Computed values

Calculations on a Cl atom (in Cl3Si; bonded to Si, and to Si of the surface) of reacted SiCl4 (split into Cl3Si (on C and Si) and Cl (on Si)) on bare 4H-SiC(11-20) (coverage 0.93 per nm²) with r²SCAN+rVV10 (remark: other products may be lower) yield a bond length Cl-Si of 2.15 Å, a bond length Cl-Si (to the surface) of 2.31 Å and a height above the adsorbate-free surface's top heavy atom of 1.8 Å.